Simulation summary

Q: What does MACE-MPA-0 (machine-learned potential) give for Zr$_{2}$TiN$_{3}$ (zirconium titanium nitride) (P$\bar{3}$m1, #164)?
A: The B$_{0}$ is 257 GPa.